[r2SCAN meta-GGA] scandium gold germanide (ScAuGe) (#189): average QTAIM charge of Sc = 1.60 e, average QTAIM charge of Au = -0.95 e, average QTAIM charge of Ge = -0.65 e
[r²SCAN+rVV10] SeTe₂Y₂ (#72): average QTAIM charge of Y = 1.90 e, average QTAIM charge of Te = -1.26 e, average QTAIM charge of Se = -1.26 e
[r2SCAN meta-GGA] calcium rhodium gold silicide (CaRhAuSi₂) (#119): average QTAIM charge of Ca = 1.42 e, average QTAIM charge of Rh = -0.80 e, average QTAIM charge of Au = -1.11 e, average QTAIM charge of Si = 0.24 e
[r2SCAN meta-GGA] Sc3Pd5 (Cmmm): average QTAIM charge of Sc = 1.63 e, average QTAIM charge of Pd = -0.98 e
[r2SCAN meta-GGA] CaPdZn (Pnma): average QTAIM charge of Ca = 1.37 e, average QTAIM charge of Pd = -1.24 e, average QTAIM charge of Zn = -0.13 e
[r2SCAN meta-GGA] Rh₅AuGa₄ intermetallic (#123): average QTAIM charge of Rh = -0.52 e, average QTAIM charge of Au = -0.20 e, average QTAIM charge of Ga = 0.70 e
[r2SCAN meta-GGA] magnesium palladium phosphide (MgPd₂P) (#62): average QTAIM charge of Mg = 1.64 e, average QTAIM charge of Pd = -0.54 e, average QTAIM charge of P = -0.56 e
[r2SCAN meta-GGA] titanium nickel boride (TiNiB₄) (#191): average QTAIM charge of Ti = 1.56 e, average QTAIM charge of Ni = 0.44 e, average QTAIM charge of B = -0.50 e
[r²SCAN+U] As₂Co₇O₁₂ (#74): average QTAIM charge of Co = 1.39 e, average QTAIM charge of As = 2.81 e, average QTAIM charge of O = -1.28 e
[r2SCAN meta-GGA] Ag2MgInS4 (I-4): average QTAIM charge of Ag = 0.48 e, average QTAIM charge of Mg = 1.67 e, average QTAIM charge of In = 1.34 e, average QTAIM charge of S = -0.99 e
[r2SCAN meta-GGA] calcium nickel aluminum phosphide (Ca₂Ni₃AlP₄) (#115): average QTAIM charge of Ca = 1.39 e, average QTAIM charge of Ni = -0.12 e, average QTAIM charge of Al = 2.11 e, average QTAIM charge of P = -1.13 e
[r2SCAN meta-GGA] Fe₃Pt₅ intermetallic (#15): average QTAIM charge of Fe = 0.87 e, average QTAIM charge of Pt = -0.52 e
[r2SCAN meta-GGA] DyVO4 (I41/amd): average QTAIM charge of Dy = 2.28 e, average QTAIM charge of V = 2.27 e, average QTAIM charge of O = -1.14 e
[r2SCAN meta-GGA] yttrium gold silicide (YAu₆Si₂) (#123): average QTAIM charge of Y = 1.83 e, average QTAIM charge of Au = -0.45 e, average QTAIM charge of Si = 0.45 e
[r²SCAN+rVV10] C₈H₄N₁₆O₂ (#14): average QTAIM charge of C = 1.22 e, average QTAIM charge of H = 0.35 e, average QTAIM charge of O = -0.35 e, average QTAIM charge of N = -0.66 e
[r²SCAN+rVV10] SrAlAs (Pnma): average QTAIM charge of Sr = 1.40 e, average QTAIM charge of Al = 0.63 e, average QTAIM charge of As = -2.03 e